Simulation summary

Sr4Zn3Ga (Pmm2) by r²SCAN => theoretical electronic band gap with the voids filled by H atoms 0.00 eV
Sr2Co4GaSi3 (P4mm), element: H by PBEsol => theoretical electronic band gap with the voids filled by H atoms 0.00 eV
B2Co2Pu (I4/mmm) by r²SCAN => theoretical electronic band gap with the voids filled by H atoms 0.00 eV